Calculated properties

When ScVB4 (P6/mmm) is calculated with OFR2, the DOS within ~0.2 eV of E_F is 0.201 states/eV per atom.
We ran TASK on Mo2O3 (R-3c) (+1.5% uniaxial strain along [11-20], other dimensions held) and found that its DOS within ~0.2 eV of E_F is 0.134 states/eV per atom.
When Zr2Ru3Si (R-3m) is calculated with LDA (VWN), the DOS within ~0.2 eV of E_F is 0.980 states/eV per atom.
When Ta3Cu (P4/mmm) is calculated with LDA (VWN), the DOS within ~0.2 eV of E_F is 0.972 states/eV per atom and the ⟨v_F⟩ is 3.476 10⁵ m/s.
When ordered In0.75Ga0.25P0.25Sb0.75 (R3m) (under 0.5 GPa pressure) is calculated with DFT (PBEsol), the DOS within ~0.2 eV of E_F is 0.045 states/eV per atom.
When MgRuIn (Pmmm) is calculated with hybrid DFT (HSE06), the DOS within ~0.2 eV of E_F is 0.407 states/eV per atom, the ⟨v_F⟩ is 6.714 10⁵ m/s, the shear modulus (VRH average) is 50.29 GPa, the modulus of elasticity (Hill average) is 128.4 GPa, the ν_VRH is 0.277 and the longitudinal sound speed in the polycrystalline material is 4.971 km/s.
When IrPt2 (P-3m1) is calculated with DFT-LDA, the DOS within ~0.2 eV of E_F is 1.458 states/eV per atom and the ⟨v_F⟩ is 4.089 10⁵ m/s.
When Nb3Ta2Mo2 (R-3m) is calculated with optB86b-vdW, the DOS within ~0.2 eV of E_F is 0.952 states/eV per atom.
We ran rev-vdW-DF2 on IrSnTe4 (C2/m) and found that its DOS within ~0.2 eV of E_F is 0.469 states/eV per atom.
When V4Au2CN (P-3m1) is calculated with DFT (PBEsol), the DOS within ~0.2 eV of E_F is 0.601 states/eV per atom, the shear modulus (VRH average) is 99.16 GPa, the modulus of elasticity (Hill average) is 258.6 GPa, the stiffness matrix element C11 is 368.8 GPa, the stiffness matrix element C12 is 140.3 GPa and the stiffness matrix element C13 is 148.5 GPa.
We ran DFT (PBEsol) on HfRuCoP2 (I-4m2) and found that its DOS within ~0.2 eV of E_F is 0.430 states/eV per atom, its shear modulus (VRH average) is 94.17 GPa, its modulus of elasticity (Hill average) is 248.9 GPa, its stiffness matrix element C11 is 354.5 GPa, its stiffness matrix element C12 is 149.6 GPa and its stiffness matrix element C13 is 175.1 GPa.
We ran DFT-LDA on MnNiCu2 (I-4m2) and found that its DOS within ~0.2 eV of E_F is 0.456 states/eV per atom, its ⟨v_F⟩ is 4.877 10⁵ m/s, its spin polarization around the Fermi energy is -7.17 % and its largest local magnetic moment (spin contribution) is 3.259 Bohr magnetons.
We ran DFT (PBEsol) on HfNb3P2 (I4mm) and found that its DOS within ~0.2 eV of E_F is 0.576 states/eV per atom, its stiffness matrix element C11 is 215.6 GPa, its stiffness matrix element C12 is 220.7 GPa, its stiffness matrix element C13 is 127.6 GPa, its stiffness matrix element C33 is 389.2 GPa and its stiffness matrix element C44 is 83.95 GPa.
When ordered Mg0.5Zn0.5S0.5Se0.5 (P4/mmm) is calculated with revTPSS, the DOS within ~0.2 eV of E_F is 0.110 states/eV per atom.
When Ti2RuZn (P4/mmm) (+2% uniaxial strain along [001], other dimensions held) is calculated with SCAN, the DOS within ~0.2 eV of E_F is 0.398 states/eV per atom and the ⟨v_F⟩ is 3.106 10⁵ m/s.
We ran DFT-LDA on Sn4GePb3 (Pmm2) and found that its DOS within ~0.2 eV of E_F is 0.226 states/eV per atom.
When WRu3Al2 (P4/mmm) is calculated with DFT (PBEsol), the DOS within ~0.2 eV of E_F is 0.565 states/eV per atom, the shear modulus (VRH average) is 115.1 GPa, the modulus of elasticity (Hill average) is 298.8 GPa, the stiffness matrix element C11 is 357.9 GPa, the stiffness matrix element C12 is 171.0 GPa and the stiffness matrix element C13 is 199.1 GPa.
When LiNi (R-3m) is calculated with PBEsol+SOC (remark: doubtful: the average over energy may be far from the value at the Fermi level itself, and can even change the other way), the DOS within ~0.2 eV of E_F is 0.898 states/eV per atom.
We ran BEEF-vdW on MnP-type NiSi (under uniaxial strain of -1% in the [001] direction) and found that its DOS within ~0.2 eV of E_F is 0.285 states/eV per atom, its strain energy is 0.380 meV atom⁻¹ and its stress along the uniaxial loading direction (positive for tension) is -1.081 GPa.
We ran WC on La3NiAg2 (P4/mmm) and found that its DOS within ~0.2 eV of E_F is 1.083 states/eV per atom.
When AuInSn2 (P4mm) is calculated with DFT-LDA, the DOS within ~0.2 eV of E_F is 0.429 states/eV per atom and the ⟨v_F⟩ is 8.971 10⁵ m/s.
We ran MS-PBEl on Pd2AgAu (P2/m) and found that its DOS within ~0.2 eV of E_F is 0.602 states/eV per atom and its ⟨v_F⟩ is 4.739 10⁵ m/s.
We ran LAK on AgYAl (P63/mmc) and found that its DOS within ~0.2 eV of E_F is 0.497 states/eV per atom.
We ran DFT (r2SCAN) on CdSnSe2 (P4/mmm) (same cell size and shape as CdPbSe2) and found that its DOS within ~0.2 eV of E_F is 0.163 states/eV per atom and its ⟨v_F⟩ is 7.324 10⁵ m/s.
We ran rSCAN on hR24-WB3 (R-3m) and found that its DOS within ~0.2 eV of E_F is 0.098 states/eV per atom.
When MnPd2PtO6 (Cmmm) (+1.5% equibiaxial strain in (001), other strain components zero) is calculated with WC, the DOS within ~0.2 eV of E_F is 0.413 states/eV per atom, the spin polarization around the Fermi energy is -26.24 % and the largest local magnetic moment (spin contribution) is 4.124 Bohr magnetons.
We ran hybrid DFT (HSE06) on MgTe2 (I4/mcm) and found that its DOS within ~0.2 eV of E_F is 0.077 states/eV per atom.
When NiAuCu2 (R3m) is calculated with DFT (r2SCAN), the DOS within ~0.2 eV of E_F is 0.539 states/eV per atom, the ⟨v_F⟩ is 5.521 10⁵ m/s, the spin polarization around the Fermi energy is -38.04 % and the largest local magnetic moment (spin contribution) is 0.470 Bohr magnetons.
We ran hybrid DFT (HSE06) on TaIr2Cu (I4/mmm) (+1.6% equibiaxial strain in (001), other strain components zero) and found that its DOS within ~0.2 eV of E_F is 0.308 states/eV per atom, its ⟨v_F⟩ is 8.114 10⁵ m/s, its strain energy is 12.79 meV atom⁻¹ and its average in-plane normal stress (+ tensile, − compressive) is 8.546 GPa.
When Si5CGe4 (R3m) (under uniaxial strain of -3% in the [0001] direction) is calculated with OFR2, the DOS within ~0.2 eV of E_F is 0.062 states/eV per atom.
When HfTaB4 (P6/mmm) (on the lattice of HfZrB4) is calculated with WC, the DOS within ~0.2 eV of E_F is 0.244 states/eV per atom.
When ordered Sr0.5Ca0.5CuSi (P4mm) (same cell size and shape as SrCaIr2Si2) is calculated with rev-vdW-DF2, the DOS within ~0.2 eV of E_F is 0.520 states/eV per atom.